Computed values

An In atom (bonded to 4 O; to 5 O without the defect; 1.93 Å from the defect) at an O vacancy (charge 0; the missing O was bonded to 3 In and 1 Zn; nearest metals In at 1.7 Å, In at 1.9 Å, Zn at 2.2 Å, In at 2.7 Å and In at 3.5 Å) in amorphous mixed oxide of indium, gallium and zinc in the atomic proportions 5:1:3 was studied in r2SCAN (remark: such values missed their lab check, which had only other elements; a learned potential made the glass), where its ¹¹⁵In quadrupolar coupling constant C_Q equals 213 MHz and its EFG asymmetry parameter η equals 0.67.
An In atom (bonded to 6 O at 2.06 to 2.30 Å) in amorphous InGaZnO4 (cooled at 3 K/ps) (defect-free, quenched sample 3) was studied in HSE06 on r²SCAN geometries (remark: such values missed their lab check, which had only other elements; a learned potential made the glass), where its ¹¹⁵In quadrupolar coupling constant C_Q equals -191 MHz.
An In atom (neighbours O at 2.04, 2.05, 2.09, 2.13 and 2.21 Å; nearest metal Ga at 2.99 Å; 3.76 Å from the defect) at an O vacancy (charge +2; the missing O was bonded to 4 In; nearest metals In at 2.2 Å, In at 2.2 Å, In at 2.7 Å, In at 3.4 Å and In at 3.7 Å) in amorphous mixed oxide of indium, gallium and zinc in the atomic proportions 4:1:1 was studied in LAK on r²SCAN geometries (remark: such values missed their lab check, which had only other elements; a learned potential made the glass; includes a lasting rearrangement of the glass), where its ¹¹⁵In quadrupolar coupling constant C_Q equals 92 MHz and its EFG asymmetry parameter η equals 0.28.
Within r²SCAN with semicore states, an In atom (bonded to 5 O at 2.07 to 2.17 Å) (the lower in coupling of 2 such) in amorphous In-Ga-Zn oxide (In:Ga:Zn = 10:1:1) (defect-free, quenched sample 2) (remark: such values missed their lab check, which had only other elements; a learned potential made the glass) is found to have a ¹¹⁵In quadrupolar coupling constant C_Q of 214 MHz.
An In atom (bonded to 6 O; 2.06 Å from the defect) at an O vacancy (charge +2; the missing O was bonded to 3 In and 1 Ga; nearest metals In at 2.1 Å, In at 2.5 Å, In at 2.5 Å, Ga at 2.8 Å and Ga at 3.7 Å) in amorphous mixed oxide of indium, gallium and zinc in the atomic proportions 3:2:1 was studied in HSE06 on r²SCAN geometries (remark: such values missed their lab check, which had only other elements; a learned potential made the glass), where its ¹¹⁵In quadrupolar coupling constant C_Q equals -251 MHz.
Within HSE06 on r²SCAN geometries, an In atom (bonded to 5 O; to 6 O without the defect; 3.42 Å from the defect) at interstitial H (charge -1; as a hydroxyl; nearest metals Ga at 2.5 Å, In at 2.6 Å, In at 2.9 Å, Ga at 3.0 Å and In at 3.1 Å) in amorphous In-Ga oxide (In:Ga = 3:1) (remark: such values missed their lab check, which had only other elements; a learned potential made the glass; metals trap two of the electrons, and in HSE06 such forms are almost never as stable as charge +1) is found to have a ¹¹⁵In quadrupolar coupling constant C_Q of -246 MHz.
An In atom (bonded to 5 O; to 6 O without the defect; 2.45 Å from the defect) at an O vacancy (charge +2; the missing O was bonded to 3 In and 1 Ga; nearest metals Ga at 2.2 Å, In at 2.3 Å, In at 2.4 Å, In at 2.5 Å and Zn at 3.2 Å) in amorphous mixed oxide of indium, gallium and zinc in the atomic proportions 3:1:2 was studied in HSE06 on r²SCAN geometries (remark: such values missed their lab check, which had only other elements; a learned potential made the glass), where its ¹¹⁵In quadrupolar coupling constant C_Q equals 169 MHz.
Within HSE06 on r²SCAN geometries, an In atom (bonded to 5 O at 2.04 to 2.36 Å) in amorphous In2O3 (defect-free, quenched sample 3) (remark: such values missed their lab check, which had only other elements; a learned potential made the glass) is found to have a ¹¹⁵In quadrupolar coupling constant C_Q of 90 MHz.
An In atom (bonded to 6 O; 3.40 Å from the defect) at an O vacancy (charge +2; the missing O was bonded to 3 In; nearest metals In at 2.1 Å, In at 2.6 Å, In at 3.4 Å, In at 3.5 Å and In at 3.5 Å) in a-In-Zn-O (cation ratio In:Zn = 2:1) was studied in HSE06 on r²SCAN geometries (remark: such values missed their lab check, which had only other elements; a learned potential made the glass), where its ¹¹⁵In quadrupolar coupling constant C_Q equals -280 MHz.
Within LAK on r²SCAN geometries, an In atom (bonded to 5 O; 2.91 Å from the defect) at interstitial H (charge -1; as a hydroxyl; nearest metals In at 2.5 Å, Ga at 2.5 Å, In at 2.6 Å, In at 2.6 Å and In at 2.9 Å) in a-In-Ga-O (cation ratio In:Ga = 2:1) (remark: such values missed their lab check, which had only other elements; a learned potential made the glass; it may ionize in a larger cell; metals trap two of the electrons, and in HSE06 such forms are almost never as stable as charge +1; includes a lasting rearrangement of the glass) is found to have a ¹¹⁵In quadrupolar coupling constant C_Q of 251 MHz.
Within LAK on r²SCAN geometries, an In atom (bonded to 5 O and 1 H; to 6 O without the defect; 2.09 Å from the defect) at an O vacancy holding two H (charge +2; as one H on metal and a hydroxyl; the missing O was bonded to 3 In; nearest metals In at 2.0 Å, In at 2.3 Å, In at 2.6 Å, In at 2.9 Å and In at 3.3 Å) in amorphous mixed oxide of indium, gallium and zinc in the atomic proportions 5:1:6 (remark: such values missed their lab check, which had only other elements; a learned potential made the glass) is found to have a ¹¹⁵In quadrupolar coupling constant C_Q of -298 MHz.
Within HSE06 on r²SCAN geometries, an In atom (bonded to 6 O; to 7 O without the defect; 2.89 Å from the defect) at interstitial H (charge -1; as a hydroxyl; nearest metals In at 2.4 Å, In at 2.5 Å, Ga at 2.8 Å, In at 2.9 Å and In at 3.0 Å) in a-In-Ga-O (cation ratio In:Ga = 1:1) (remark: such values missed their lab check, which had only other elements; a learned potential made the glass; it may ionize in a larger cell; metals trap two of the electrons, and in HSE06 such forms are almost never as stable as charge +1; includes a lasting rearrangement of the glass) is found to have a ¹¹⁵In quadrupolar coupling constant C_Q of 101 MHz.